{"formula": "Ag1 Tl1", "sg": "P4/mmm", "case": "at the lattice parameters of AgCd", "xc": "PBE", "computed band-gap energy [eV]": 0.00}
{"formula": "cubic boron nitride", "case": "uniaxial [111] strain of -3%", "xc": "LDA", "computed band-gap energy [eV]": 4.32, "experimental value": "unstrained BN (cubic, F-43m): band gap = 6.0 eV"}
{"formula": "BiSbSe3", "sg": "Pnma", "case": "-1% uniaxial strain along [010]", "xc": "PBE+D3(BJ)", "computed band-gap energy [eV]": 0.74}
{"formula": "Zr4In2BO", "sg": "P-3m1", "xc": "RPBE", "computed band-gap energy [eV]": 0.00}